Within CCSD(T)//ωB97X-D3(BJ), the gas-phase dissociation PhNO2 → Ph + NO2 (parent molecule: nitrobenzene) (remark: not checked against measurements) is found to have a bond strength (BDE, 0 K) of 3.15 eV.

the gas-phase dissociation RhMe(CO)3 → RhMe(CO)2 + CO was studied in r²SCAN-D4//ωB97X-D3(BJ) (remark: not checked against measurements), where its bond strength (BDE, 0 K) equals 1.60 eV.